{"formula": "V_O with added H near the a-HfO2/a-InGaZn4O7 interface", "case": "1.8 Å into the a-HfO2 from interface 1", "xc": "DFT-r2SCAN", "remark": "one site in one model; one charge is only metastable; the passivant doesn't stay bonded at the defect; the defect moves or rebonds away from this site; includes a wider rearrangement of the stack; the same calculation in HSE06 missed its lab check", "Fermi level above the amorphous InGaZn4O7 VBM at which charge states +3 and +2 have equal formation energy [eV]": 4.47}
{"formula": "an O vacancy with added N near the interface of amorphous Al2O3 on amorphous InGaZn4O7", "case": "0.2 Å into the amorphous Al2O3 from interface 1", "xc": "TASK", "remark": "one site in one model; a metastable level in HSE06; the glass itself may hold the carrier; the defect moves or rebonds away from this site; includes a wider rearrangement of the stack; the same calculation in HSE06 missed its lab check", "Fermi level above the amorphous InGaZn4O7 VBM at which charge states +4 and +3 have equal formation energy [eV]": 0.28}